Computed values

Ni3CuAl4 (P4/mmm); optPBE-vdW; energy of formation: -0.5 eV/atom
BaScGeF (No. 129), +2% biaxial strain parallel to (110), zero out-of-plane strain; GGA-PBEsol (remark: doubtful); mean electronic relative permittivity: 9.260; long-wavelength refractive index (mean over directions): 3.043